DFT results

DFT (r2SCAN) predicts that a Zn atom (neighbours O at 1.88, 1.98 and 2.20 Å; H at 1.94 Å; nearest metal Zn at 2.59 Å; 1.68 Å from the defect) at an O vacancy holding one H (charge 0; as H on metal; the missing O was bonded to 1 Ga and 3 Zn; nearest metals Zn at 1.7 Å, Zn at 2.0 Å, Zn at 2.1 Å, Ga at 2.2 Å and Zn at 3.3 Å) in amorphous Ga-Zn oxide (Ga:Zn = 1:2) (remark: not checked against measurements; a learned potential made the glass; the isotropic part lacks core polarization; this form is never the stable one in HSE06) has an isotropic value of the ⁶⁷Zn hyperfine A tensor of 113 MHz, a zinc-67 principal hyperfine parameter A of smallest magnitude of 104 MHz, a ⁶⁷Zn hyperfine principal value (intermediate in magnitude) of 111 MHz and a principal ⁶⁷Zn hyperfine coupling constant of largest magnitude of 125 MHz. LAK on r2SCAN geometries gives a Zn atom (neighbours O at 1.90, 1.91 and 1.94 Å; nearest metal Ga at 3.04 Å; 4.52 Å from the defect) at an O vacancy with one H 2.9 Å away (charge 0; as H on metal; the missing O was bonded to 3 Ga; the metals nearest to the vacant site are Ga at 1.7 Å, Ga at 1.8 Å, Ga at 2.2 Å, Ga at 3.4 Å and Ga at 3.4 Å) in Ga-Zn-O in the amorphous phase (Ga:Zn at. ratio 5:1) (remark: not checked against measurements; a learned potential made the glass; the isotropic part lacks core polarization; this form is never the stable one in HSE06) an isotropic value of the ⁶⁷Zn hyperfine A tensor of 13.3 MHz, a zinc-67 principal hyperfine parameter A of smallest magnitude of 12.1 MHz, a ⁶⁷Zn hyperfine principal value (intermediate in magnitude) of 13.2 MHz and a principal ⁶⁷Zn hyperfine coupling constant of largest magnitude of 14.8 MHz. LAK on r2SCAN geometries gives a Zn atom (neighbours O at 1.93, 1.95 and 1.99 Å; nearest metal Zn at 2.89 Å; 1.74 Å from the defect) at an O vacancy with one H 3.2 Å away (charge 0; as H on metal; the missing O was bonded to 2 Ga and 1 Zn; the metals nearest to the vacant site are Ga at 1.6 Å, Zn at 1.7 Å, Zn at 2.6 Å, Ga at 3.1 Å and Ga at 3.2 Å) in amorphous Ga-Zn oxide (Ga:Zn = 1:1) (remark: not checked against measurements; a learned potential made the glass; the isotropic part lacks core polarization; this form is never the stable one in HSE06) an isotropic value of the ⁶⁷Zn hyperfine A tensor of 106 MHz, a zinc-67 principal hyperfine parameter A of smallest magnitude of 95.0 MHz, a ⁶⁷Zn hyperfine principal value (intermediate in magnitude) of 99.0 MHz and a principal ⁶⁷Zn hyperfine coupling constant of largest magnitude of 125 MHz.